First-principles data

CuAsTe (P-3m1) | PBEsol | elastic constant C33: 103.4 GPa | elastic constant C44: 21.23 GPa | Poisson's ratio (Hill average): 0.377 | longitudinal speed of sound in a polycrystal: 3.853 km/s | transverse speed of sound in a polycrystal: 1.715 km/s | elastic Debye temperature: 198.5 K